Computed values

Compound; Case; Theory; Remark; E_surf [J m-2]; observed
fcc Ni; (111) surface plane, d_slab = 8.0 Å; DFT-LDA; doubtful: it includes the strain energy of another functional's geometry; 2.53; Ni (Fm-3m): mean surface energy 1.82 J/m²
monoclinic wolframite NbScO4; (010) surface plane, d_slab = 5.7 Å; DFT (r2SCAN); doubtful: the cells may differ in a second way, such as a distortion that only some of them made, so their differences needn't come from the stated change; 0.91; -